HfTlH2Cl8 (C2/m, No. 12) by r2SCAN+rVV10 -> volume-normalised absorption cross-section of a small spherical particle in water over 400–700 nm 4.5 μm²/μm³, volume-normalised absorption cross-section of a small spherical particle in water over 700–1350 nm 10 μm²/μm³
In3Au2AgYCa2 (Amm2, No. 38) by r²SCAN -> volume-normalised absorption cross-section of a small spherical particle in water over 400–700 nm 20 μm²/μm³, volume-normalised absorption cross-section of a small spherical particle in water over 700–1350 nm 4.0 μm²/μm³
PtY8Se4S3 (R-3m, No. 166) by r²SCAN -> volume-normalised absorption cross-section of a small spherical particle in water over 400–700 nm 31 μm²/μm³, volume-normalised absorption cross-section of a small spherical particle in water over 700–1350 nm 11 μm²/μm³
Sc4AsTe4 (C2/m, No. 12) by r2SCAN+rVV10 -> volume-normalised absorption cross-section of a small spherical particle in water over 400–700 nm 12 μm²/μm³, volume-normalised absorption cross-section of a small spherical particle in water over 700–1350 nm 3.5 μm²/μm³
Pd2Ca2Sr3 (C2/m, No. 12) by r²SCAN -> volume-normalised absorption cross-section of a small spherical particle in water over 400–700 nm 46 μm²/μm³, volume-normalised absorption cross-section of a small spherical particle in water over 700–1350 nm 6.0 μm²/μm³
Ga3Mn4V (P4/mmm, No. 123) by r²SCAN -> volume-normalised absorption cross-section of a small spherical particle in water over 400–700 nm 14 μm²/μm³, volume-normalised absorption cross-section of a small spherical particle in water over 700–1350 nm 5.1 μm²/μm³
Ca3Au4Sn (R-3m) by r²SCAN -> volume-normalised absorption cross-section of a small spherical particle in water over 400–700 nm 21 μm²/μm³, volume-normalised absorption cross-section of a small spherical particle in water over 700–1350 nm 4.4 μm²/μm³
CuCeSi (P6_3/mmc, No. 194) by r²SCAN -> volume-normalised absorption cross-section of a small spherical particle in water over 400–700 nm 19 μm²/μm³, volume-normalised absorption cross-section of a small spherical particle in water over 700–1350 nm 5.1 μm²/μm³
CuAl2-type NiZr2 by r²SCAN -> volume-normalised absorption cross-section of a small spherical particle in water over 400–700 nm 15 μm²/μm³, volume-normalised absorption cross-section of a small spherical particle in water over 700–1350 nm 3.7 μm²/μm³
Ga3CuNi4Y2 (P-4m2, No. 115) by r²SCAN -> volume-normalised absorption cross-section of a small spherical particle in water over 400–700 nm 21 μm²/μm³, volume-normalised absorption cross-section of a small spherical particle in water over 700–1350 nm 5.3 μm²/μm³
SmCuGa3 (I4mm) by r²SCAN -> volume-normalised absorption cross-section of a small spherical particle in water over 400–700 nm 12 μm²/μm³, volume-normalised absorption cross-section of a small spherical particle in water over 700–1350 nm 4.5 μm²/μm³
GaIr3Hf3Ge2 (P-62m, No. 189) by r²SCAN -> volume-normalised absorption cross-section of a small spherical particle in water over 400–700 nm 11 μm²/μm³, volume-normalised absorption cross-section of a small spherical particle in water over 700–1350 nm 4.2 μm²/μm³